Calculated properties

interstitially incorporated H close to where an amorphous HfO2 film meets a single layer of MoS2, 0.5 Å deep in the amorphous HfO2 measured from interface #2, number of bonds: 1 to O for charge +1 e, 1 to Hf for charge -1 e by HISS (remark: one site in one model; shallow levels aren't counted) -> stable charge across the gap of monolayer MoS2 1 e